C₁₅H₁₈Cl₂S₂ (C2/c, #15) by r2SCAN+rVV10 → energy separation between the two highest valence bands 0.00 eV
CsK₂LaBr₆ (R3, #146) by r2SCAN+rVV10 → average Bader volume per Cs atom 40.3 Å3, average Bader volume per K atom 22.1 Å3, average Bader volume per La atom 22.1 Å3, average Bader volume per Br atom 46.3 Å3
SrLaMo₂O₈ (I4̄, #82) by HSE06 → largest magnitude of the magnetisation integrated over one Mo-centred atomic sphere 0.44 μB
TlLaI (R3̄m, #166) by r2SCAN + SOC → spin-splitting energy ΔE (VB) 0.00 meV, linear spin-splitting coefficient for holes 0.00 eV Å, SOC-induced conduction-band spin splitting 0.00 meV, coefficient α of the linear-in-k spin splitting in the conduction band 0.00 eV Å